r²SCAN predicts that triclinic C16H16N2O4 in P-1, #2 (remark: doubtful) has an effective mass of electrons of 4.22 mₑ. When SrO (Fm-3m) is measured, the electron mass is 0.77 m_e (polaron, Hall mobility). GGA-PBEsol predicts that rock-salt SrO has an effective mass of electrons of 0.50 mₑ.